Calculated properties

Task: estimate the DFT (r2SCAN) result for Ca2ScTaO6 in P21/c.
Answer: bulk modulus K 169 GPa